| formula | space group | case | method | Bader charge of Os at the site nearest the fault plane [e] | d_min(Os–X) at the site nearest the fault plane, X = any neighboring atom [angstrom] | QTAIM charge of Os at a site remote from the fault [e] | shortest interatomic distance to Os at a site far from the fault [angstrom] | V_rel (far from the fault) [Å^3] |
|---|---|---|---|---|---|---|---|---|
| Ir | Fm-3m | Os on Ir's site at the coherent twin boundary on (111) | r²SCAN | 0.32 | 2.704 | 0.34 | 2.704 | -0.2 |